Calculated properties

Ta2O3Se in P3m1 was studied in PBE+D3(BJ), where its lattice parameter along the a axis equals 3.064 Å, its unit cell dimension c equals 10.56 Å, its calculated density equals 9.457 g/cc, its average distance from each atom to its closest neighbor equals 2.175 Å and its avg. distance from Ta to its 3 NNs equals 2.092 Å.
A neutral interstitial O atom (O_i) in Zr2N in P42/mnm, No. 136 (N-rich limit, 24-atom supercell) was studied in optB88-vdW (remark: doubtful: it includes the strain energy of another functional's geometry), where its formation enthalpy equals -5.20 eV.
Within DFT-LDA, a F substitutional on O (F_O) (site 1 of 6) in ordered Ga0.5Al1.5O3 in Cm, No. 8 (on 1 of 18 sublattice sites) (remark: doubtful: it includes the strain energy of another functional's geometry) is found to have a substitution energy E_sub of 2.19 eV.
Within DFT (PBEsol), WNbO4 in Cmmm is found to have a lattice parameter along the a axis of 6.968 Å, a unit-cell parameter b of 7.029 Å, a unit cell dimension c of 2.762 Å, a calculated density of 8.365 g/cc, an average distance from each atom to its closest neighbor of 1.989 Å and a min. internuclear distance of 1.953 Å.
Within DFT-LDA, a Mg substitutional on Zn (Mg_Zn) in InGaZnO4 in R3m, No. 160 (on 1 of 4 sublattice sites) (remark: doubtful: it includes the strain energy of another functional's geometry) is found to have a substitution energy E_sub of -2.62 eV.
Sn4SeSO6 in R3m, No. 160 was studied in DFT-LDA (remark: doubtful: it includes the strain energy of another functional's geometry), where its energy relative to the composition-weighted average of Sn2SO3 and Sn2SeO3 in their R-3m forms equals 1.033 meV per atom.
Within DFT-LDA, a neutral Cr monovacancy (V_Cr) in HfZrCrN3 in P3m1, No. 156 (24-atom supercell, elemental reference states) (remark: doubtful: it includes the strain energy of another functional's geometry) is found to have a formation enthalpy of 0.95 eV.
A neutral Ta monovacancy (V_Ta) in TaMoC2 in P-6m2, No. 187 (36-atom supercell, elemental reference states) was studied in DFT (PBEsol), where its formation enthalpy equals 5.02 eV.